Simulation summary

Fm-3m Pt(100) on Fd-3m C(100) / r²SCAN+rVV10 / minimum interfacial distance: 2.03 Å
Fddd TiSi2(111) on Fm-3m BaO(100) / r²SCAN+rVV10 / minimum interfacial distance: 1.72 Å / dipole potential step across the interface: 3.29 eV
I4/mmm Hf3Te2(001) on P63/mmc AuSn(0001) / r²SCAN+rVV10 / minimum interfacial distance: 2.77 Å
Pm-3m ScPt(110) on P42/mnm TiO2(110) / r²SCAN+rVV10 / minimum interfacial distance: 2.12 Å / dipole potential step across the interface: -1.38 eV
Pm-3m TmTl(110) on Pm-3m Ca3PN(110) / r²SCAN+rVV10 / minimum interfacial distance: 2.13 Å / dipole potential step across the interface: 2.35 eV
Fm-3m ErAs(100) on Pnma Sb2Se3(101), coincidence cell 3 / r²SCAN+rVV10 / minimum interfacial distance: 2.89 Å / dipole potential step across the interface: -0.525 eV
I41/amd Sn(101) on P63/mmc Pt2Si3(0001) / r²SCAN+rVV10 / minimum interfacial distance: 2.67 Å
Fm-3m Pt(100) on P4/nmm BaHfN2(001) / r²SCAN+rVV10 / minimum interfacial distance: 2.04 Å / dipole potential step across the interface: 4.65 eV
P21/c SrNb2O6(010) on Fd-3m C(110) / r²SCAN+rVV10 / minimum interfacial distance: 1.39 Å
Cmc21 Y3GaO6(110) on P3221 SiO2(10-10) / r²SCAN+rVV10 / minimum interfacial distance: 1.62 Å
I4/m Nb5Se4(100) on R-3c GaF3(10-14) / r²SCAN+rVV10 / minimum interfacial distance: 2.25 Å / dipole potential step across the interface: -2.33 eV
Fm-3m NdS(100) on R-3m NaYS2(0001), coincidence cell 2 / r²SCAN+rVV10 / minimum interfacial distance: 2.54 Å / dipole potential step across the interface: 1.53 eV